First-principles data

BaSrSnTe3 (C2/m) / DFT (PBEsol) / mean electronic dielectric constant ε∞: 9.433 / long-wavelength refractive index n∞ averaged over polarisation directions: 3.071